Simulation summary

- K2In2Te3 (#12): r2SCAN+rVV10 B0 21 GPa
- TmVO3(100) (#62): DFT (r2SCAN) γ_surf 1.6 J/m2
- Mg2ZnTeS2 (#36): hybrid DFT (HSE06) calculated minimum direct band gap 3.47 eV, calculated Eg^SOC 3.32 eV, ρ_calc 3.41 g/cm3, signed distance to the hull of all other phases (positive above) 69 meV atom⁻¹
- HfZrCu2Ga2 (#187): DFT (r2SCAN) ρ_calc 9.11 g/cm3, signed distance to the hull of all other phases (positive above) -2 meV atom⁻¹, cohesive energy Ec 4.74 eV/atom, density of states at the Fermi level 0.23 per eV per atom
- CsCl-type LaIn(111) (#221): DFT (r2SCAN) vacuum work function 3.4 eV
- BaSb2O6 (barium antimonate) (#162), (0001) face: DFT (r2SCAN) (remark: may be polar) γ_surf 2.1 J/m2
- YGeSi(111) (#63): DFT (r2SCAN) γ_surf 0.8 J/m2
- Li2SnN2(0001) (#164): DFT (r2SCAN) ionization energy 2.9 eV
- Na6MgZr3Si2O8(PO4)4 (#1): G0W0@r2SCAN calculated minimum direct gap minus fundamental gap from G0W0, excluding exciton binding 0.00 eV
- CuMg2V2O8 (P21/c): r2SCAN+U+rVV10 shear modulus G 63 GPa, Young's modulus of elasticity 160 GPa
- Al7ZrTi8N16 (P-1): DFT (r2SCAN) B0 275 GPa
- Ag2Ti4O9 (C2/m): r2SCAN, of the electrons alone, at long wavelengths double refraction 0.034, index of refraction (n) 2.316
- Ca4SiP4 (#218): DFT (r2SCAN) B0 61 GPa
- BaAu2Bi4(110) (#136): DFT (r2SCAN) r²SCAN adsorption energy of OH -0.04 eV, r²SCAN adsorption energy of OOH 3.11 eV, r2SCAN adsorption energy difference (OH minus OOH) -3.151 eV
- Na6O(SO4)2 (#225): G0W0@r2SCAN, before the exciton calculated fundamental gap from G0W0 without electron–hole interaction 6.47 eV
- CoHf7Zr8O32 (#121): DFT (r2SCAN) volume per atom 11 Å³/atom